First-principles data

Formula	Space group	System	Functional	Remark	Result	measured
Zr2N2S	P6_3/mmc	arsenic at the sulfur position (AsS), 12.5% As	r2SCAN+D3(BJ)	doubtful	net spin moment of the cell 0.353 μB; largest spin moment on one atom 0.118 μB	-
ordered InTe0.5Se0.25S0.25	Pm	-	MACE-MPA-0+D3(BJ) (machine-learned potential)	-	bulk modulus 20 GPa	-
PdNi5	P2/m	(001) surface, 6.1 Å film	vdW-DF-cx	-	net moment 0.65 μB/atom	-
MnFe	Pm-3m	-	LDA	-	volume 10.3 Å³/atom	-
anti-CdI2-type Ti2O	-	-	r²SCAN	-	energy of formation -1.99 eV/atom	-
YInN2(001) slab	I4_1/amd	7.0 Å film	MACE-MPA-0 (machine-learned potential)	-	surface energy 0.94 J/m2	-
LiCuH2(110) slab	I-42d	9.0 Å film	HSE	-	electron affinity 2.24 eV	-
w-AlN(10-10) slab	-	8.1 Å film	LDA	-	ionization energy 5.89 eV	AlN (P63mc): ionisation energy = 9.5 eV (air-exposed epitaxial film, unchanged after sputter and anneal, synchrotron ARUPS)
Hg2ZnSTe2	Imm2	neutral tellurium-on-sulfur antisite defect (TeS), 30-atom cell, from the pure elements	LDA	-	defect formation energy 0.41 eV	-
GeSb2Te4	R3m	free-standing 2D crystal, 1 layer	optB88-vdW	-	computed smallest direct gap 0.552 eV	-
Fe3C2(110) slab	I4/mmm	4.0 Å film	GGA-PBE	-	surface energy 0.77 J/m2	-
Na4CuPdF8	P-1	-	SevenNet-0 (machine-learned potential)	-	energy of formation -2.15 eV/atom	-